Calculated properties

r2SCAN+rVV10 run on clean Mo(110) surface, surface Mo atom (bonded to 10 Mo, and to F of the adsorbate; level with the adsorbate-free surface's top heavy atom; one of 4 alike) beside intact adsorbed MoF6, coverage 0.89 per nm² (remark: at best metastable, as a reacted form is lower) finished: shortest Mo-Mo bond distance = 2.64 Å, d_max(Mo–Mo) = 3.30 Å, substrate–adsorbate bond distance d(Mo–F) = 2.23 Å